{"formula": "NaTl-type LiZn(111) surface", "case": "7.0 Å thick", "xc": "DFT (LDA)", "E_vac − EF [eV]": 3.03}